We ran optB88-vdW on a 2D slab of tantalum diselenide (TaSe2) [P6_3/mmc] (4 layers) and found that its density of states N(E) averaged over approximately E_F ± 0.2 eV is 0.817 states/eV per atom.